First-principles data

| compound | space group | case | functional | remark | specific surface energy [J/m²] |
|---|---|---|---|---|---|
| rhombohedral ordered Cd0.25Hg0.75Te | R3m, No. 160 | (11-20) surface plane, film thickness 11.5 Å | DFT (LDA) | doubtful: it includes the strain energy of another functional's geometry | 0.4 |
| TaPt8 | I4/mmm | (110) surface, 11.8 Å film | PET-MAD-S 1.6 (machine-learned potential) | - | 1.9 |
| tetragonal Zr4RuRh | P4/mmm, No. 123 | (101) surface plane, film thickness 6.2 Å | r2SCAN+SOC | doubtful: it includes the strain energy of another functional's geometry | 2.0 |
| NaCa3Bi2H | Immm | (100) surface, 11.5 Å film | HISS+SOC | doubtful: it includes the strain energy of another functional's geometry | 0.9 |